Computed values

Within the study of doping limits (r²SCAN, against HSE06's band edges), ZnIn2SnAs4 (space group I-42m) is found to have a p-type Fermi-level pinning energy above the valence-band maximum of 0.07 eV and an n-type dopability limit below the conduction-band minimum (CBM) of -0.43 eV. CsGaS₂-mC16 was studied in the study of doping limits (r²SCAN, against HSE06's band edges), where its p-type Fermi-level pinning energy above the valence-band maximum equals 0.12 eV.